[ωB97M-V/C-PCM//B3LYP-D4] aqueous-phase scission of the zirconium–oxygen bond in ZrF3-OZr(OH)3 (a molecular model for ZrO2) by the HF2⁻ ion, 3 further explicit waters, etchant at 1 mol/L, a path on which the metal first binds the new group (remark: this method missed its lab check; the change with temperature is unreliable; the metal has fewer neighbors than in many solids, so may react far more easily than its film; the metal may hold too few waters; ωB97M-V's barriers on metals are below measured ones; forms with a further bridge, which can be much lower, were left out): decadic logarithm of the Eyring–Polanyi rate per bond in s⁻¹ at 80 °C with etchant at 1 mol dm⁻³ = 5.3
[r2SCAN-D4/SMD//B3LYP-D4] the aqueous oxidation of the Si-H bond of Si(NH2)3-H (a cluster model of hydrogen-rich nitride or polysilazane) by HO2⁻, 3 further explicit waters, etchant at 1 mol/L, multistep oxidation (remark: this method missed its lab check; the change with temperature is unreliable): decadic logarithm of the Eyring–Polanyi rate per bond in s⁻¹ at 80 °C with etchant at 1 mol dm⁻³ = 6.4
[r2SCAN-D4/SMD//B3LYP-D4] Si–Ge bond cleavage in SiH2F-GeH3 (a cluster model of SiGe) by HF in aqueous solution, 3 further explicit waters, etchant at 1 mol/L, associative path (remark: this method missed its lab check; the change with temperature is unreliable; ωB97M-V's barriers for Ge and SiGe are far above those from measured etch rates): decadic logarithm of the Eyring–Polanyi rate per bond in s⁻¹ at 80 °C with etchant at 1 mol dm⁻³ = 2.1
[r2SCAN-D4/SMD//B3LYP-D4] SiH(GeH3)F-H + HF (Si-H cleavage in water, SiGe cluster model), 3 further explicit waters, etchant at 1 mol/L, associative path (remark: this method missed its lab check; the change with temperature is unreliable): decadic logarithm of the Eyring–Polanyi rate per bond in s⁻¹ at 80 °C with etchant at 1 mol dm⁻³ = 4.9
[PBE0-D3(BJ)/SMD//B3LYP-D4] the aqueous cleavage of the Si-O bond of SiF3-OSO2OH (a cluster model of SiO2 in sulfuric acid) by water, 3 further explicit waters, in pure water, associative path (remark: this method missed its lab check; the change with temperature is unreliable): log10 of the per-bond transition state theory rate in s⁻¹ at 80 °C in pure H2O = 10.3, log10 of the per-bond transition state theory rate in s⁻¹ at 160 °C in pure H2O = 10.7
[LC-ωPBE-D3(BJ)/SMD//B3LYP-D4] aqueous-phase reaction of H2O with SiH2(SiH3)-SiH3 (Si cluster model) that breaks the Si-Si bond, 3 further explicit waters, in pure water, direct path with no adduct (remark: this method missed its lab check; the change with temperature is unreliable): log10 of the per-bond transition state theory rate in s⁻¹ at 80 °C in pure H2O = -9.1, log10 of the per-bond transition state theory rate in s⁻¹ at 160 °C in pure H2O = -6.4
[LC-ωPBE-D3(BJ)/SMD//B3LYP-D4] reaction in which H2O2 oxidizes the Si-Si bond of the silicon model cluster Si(SiH3)2(OH)-SiH3 in water, 2 further explicit waters, etchant at 1 mol/L, multistep oxidation (remark: this method missed its lab check; the change with temperature is unreliable): decadic logarithm of the Eyring–Polanyi rate per bond in s⁻¹ at 80 °C with etchant at 1 mol dm⁻³ = -7.5
[DLPNO-CCSD(T)/CBS//B3LYP-D4 plus ωB97M-V/SMD solvation] splitting of the silicon–hydrogen bond of SiH(GeH3)F–H (a cluster mimicking SiGe) by the HF2⁻ anion in water, 3 further explicit waters, etchant at 1 mol/L, associative path (remark: this method missed its lab check; the change with temperature is unreliable): decadic logarithm of the Eyring–Polanyi rate per bond in s⁻¹ at 80 °C with etchant at 1 mol dm⁻³ = 1.8
[ωB97M-V/C-PCM//B3LYP-D4] reaction in which H2O2 oxidizes the Si-Si bond of the silicon model cluster Si(OH)3-SiH3 in water, 3 further explicit waters, etchant at 1 mol/L, multistep oxidation (remark: this method missed its lab check; the change with temperature is unreliable): decadic logarithm of the Eyring–Polanyi rate per bond in s⁻¹ at 80 °C with etchant at 1 mol dm⁻³ = -3.6
[ωB97M-V/C-PCM//B3LYP-D4] HF-mediated water attack that cleaves the Si–O bond of Si(CH3)(OH)2-OSiH3 (a molecular model of a low-κ organosilicate) in aqueous solution, 3 further explicit waters, etchant at 1 mol/L, direct path with no adduct (remark: this method missed its lab check; the change with temperature is unreliable): decadic logarithm of the Eyring–Polanyi rate per bond in s⁻¹ at 80 °C with etchant at 1 mol dm⁻³ = -4.3
[ωB97M-V/C-PCM//B3LYP-D4] the aqueous cleavage of the Si-Si bond of SiH2-Si on an edge of a ten-atom cage cut from silicon and capped with H, as on a (100) face (a cluster model of silicon) by OH⁻, 3 further explicit waters, etchant at 1 mol/L, associative path (remark: this method missed its lab check; the change with temperature is unreliable): decadic logarithm of the Eyring–Polanyi rate per bond in s⁻¹ at 80 °C with etchant at 1 mol dm⁻³ = 4.5
[r2SCAN-D4/SMD//B3LYP-D4] Si–O bond scission in aqueous Si(OH)3-OSi(OH)3, a molecular model of SiO2, by H2O with the aid of NH3, 3 further explicit waters, etchant at 1 mol/L, associative path (remark: this method missed its lab check; the change with temperature is unreliable): decadic logarithm of the Eyring–Polanyi rate per bond in s⁻¹ at 80 °C with etchant at 1 mol dm⁻³ = 3.8
[ωB97M-V/C-PCM//B3LYP-D4] the aqueous oxidation of the Si-H bond of SiH(SiH3)2-H (a cluster model of silicon) by H2SO5, 3 further explicit waters, etchant at 1 mol/L, its parts already together, one-step oxidation (remark: this method missed its lab check; the change with temperature is unreliable; B3LYP-D4 and ωB97M-V disagree, so the saddle may be misplaced; probably too high, as this functional overestimates saddles with a long O-O bond): common logarithm of the transition-state theory (TST) rate per bond per second with 1 molar pre-associated etchant at 80 °C = -11.2, common logarithm of the transition-state theory (TST) rate per bond per second with 1 molar pre-associated etchant at 130 °C = -9.2
[ωB97M-V/C-PCM//B3LYP-D4] Zn–O scission by HF2⁻(aq) in a cluster model of In, Ga, Zn or Sn oxide such as IGZO or ITO (Zn(OH)(H2O)2–OSn(OH)3), 3 further explicit waters, etchant at 1 mol/L, a path on which the metal first binds the new group (remark: this method missed its lab check; the change with temperature is unreliable; the metal has fewer neighbors than in many solids, so may react far more easily than its film; the metal may hold too few waters; ωB97M-V's barriers on metals are below measured ones; forms with a further bridge, which can be much lower, were left out): decadic logarithm of the Eyring–Polanyi rate per bond in s⁻¹ at 80 °C with etchant at 1 mol dm⁻³ = 7.1
[PBE0-D3(BJ)/SMD//B3LYP-D4] F⁻ attack on a Si(OH)F2-OSi(OH)3 cluster representing SiO2 with Si–O bond rupture in aqueous medium, 3 further explicit waters, etchant at 1 mol/L, associative path (remark: this method missed its lab check; the change with temperature is unreliable): decadic logarithm of the Eyring–Polanyi rate per bond in s⁻¹ at 80 °C with etchant at 1 mol dm⁻³ = 2.0
[ωB97M-V/C-PCM//B3LYP-D4] aqueous oxidation of the Si-Si bond of Si(OSiH3)3-SiH3 (a cluster model of silicon under its native oxide) by H2O2, 3 further explicit waters, etchant at 1 mol/L, one-step oxidation (remark: this method missed its lab check; the change with temperature is unreliable): decadic logarithm of the Eyring–Polanyi rate per bond in s⁻¹ at 80 °C with etchant at 1 mol dm⁻³ = -7.2